Calculated properties

Crystal  Space group  System  Method  Remark  Result
pyrochlore lutetium stannate  -  -  DFT (r2SCAN)  -  ΔE_f -2.79 eV atom⁻¹
Pd4As3Se5  R3, no. 146  neutral selenium vacancy, Se-rich growth conditions  DFT (r2SCAN)  -  defect formation energy 0.81 eV
Ag2BeSnS4  I-4, no. 82  neutral sulfur vacancy, S-rich growth conditions  HSE06+D3  -  defect formation energy 1.86 eV
ScInSn  Cmcm, no. 63  -  DFT (r2SCAN)  -  ρ 6.64 g/cm3; formation energy with respect to competing phases 11 meV per atom; cohesive energy of the solid 3.69 eV atom⁻¹; electronic density of states at the Fermi level N(E_F) 0.52 per eV per atom
LaRh2B2N  I4/mmm, no. 139  -  DFT (r2SCAN)  -  magnetic moment per atom 0.00 μ_B/atom
monoclinic silver(I) carbonate  -  -  r2SCAN+rVV10 for the defects, against the other code's G0W0 band edges  -  p-type pinning level above the G0W0 valence band edge -0.87 eV; depth of the n-type pinning level below the G₀W₀ quasiparticle CBM 0.53 eV
MoGeAs  C2/m, no. 12  -  DFT (r2SCAN)  -  ρ 7.98 g/cm3; formation energy with respect to competing phases 34 meV per atom; cohesive energy of the solid 4.31 eV atom⁻¹; electronic density of states at the Fermi level N(E_F) 0.25 per eV per atom
ZrTaTe4  P-3m1  (0001) surface  r2SCAN+rVV10  -  specific surface energy 0.19 J/m^2
Ho5Tl4(10-11) surface  P63/mcm, no. 193  -  DFT (r2SCAN)  -  specific surface energy 1.03 J/m^2
CuTl2As(0001) surface  R3m, no. 160  -  DFT (r2SCAN)  -  ΔE_O* (r2SCAN) 1.392 eV; r²SCAN adsorption energy of OOH 3.70 eV; E_ads(O) − E_ads(OOH) (r²SCAN) -2.31 eV
Pb6IrO12  R-3  -  DFT (PBEsol)  -  ρ 10.11 g/cm3; formation energy with respect to competing phases 33 meV per atom; electronic density of states at the Fermi level N(E_F) 0.33 per eV per atom
SmMn6Ge6  P6/mmm, no. 191  -  DFT (r2SCAN)  -  ρ 7.90 g/cm3; formation energy with respect to competing phases 68 meV per atom; electronic density of states at the Fermi level N(E_F) 0.30 per eV per atom
bismuth disulfide  C2/m, no. 12  neutral sulfur vacancy, S-rich growth conditions  HSE06+D3  -  defect formation energy 0.85 eV
In7WSe20  P1, no. 1  -  r2SCAN+rVV10  -  magnetic moment per atom 0.00 μ_B/atom
NaNi6Ge4  R-3m  -  DFT (r2SCAN)  -  magnetic moment per atom 0.00 μ_B/atom
SmTaN2  Pnma, no. 62  neutral nitrogen vacancy  DFT (r2SCAN)  4f moments left out  net magnetic moment of the vacancy supercell relative to the pristine supercell 0.00 μ_B
Y5Al2Te2  Cmce, no. 64  -  r2SCAN+rVV10  -  maximum atomic magnetic moment μ_max 0.38 μ_B; saturation magnetisation μ_0M_s 0.14 T; magnitude of the spin polarization at the Fermi level 54 %; energetic preference for ferromagnetism over the lowest-lying alternative ordering 11 meV per magnetic atom
Sc4Pd3In  R-3m  (11-20) surface  BEEF-vdW, on RPBE's structures  -  H adsorption energy (BEEF-vdW) -0.58 eV; O adsorption energy (BEEF-vdW) -2.62 eV; ΔE_H* − ΔE_O* from BEEF-vdW 2.03 eV
Cr2Ir  Fd-3m  -  DFT (r2SCAN)  -  modulus of rigidity 155 GPa; Young's modulus (Y) 398 GPa
Sc5Al2Ge2  Pnma, no. 62  spin-restricted  r2SCAN+rVV10  -  cell volume per atom 20.4 Å³ per atom
CdAlON  Pca21, no. 29  -  DFT (r2SCAN)  -  ΔE_f -1.47 eV atom⁻¹
Ca3Mn2Ir2O12  P1, no. 1  neutral oxygen vacancy  DFT (r2SCAN)  -  net magnetic moment of the vacancy supercell relative to the pristine supercell 2 μ_B
Sc2TaC2  C2/c, no. 15  -  DFT (r2SCAN)  -  magnetic moment per atom 0.00 μ_B/atom
Ti2W  P-3m1, no. 164  -  DFT (r2SCAN)  -  bulk modulus 165 GPa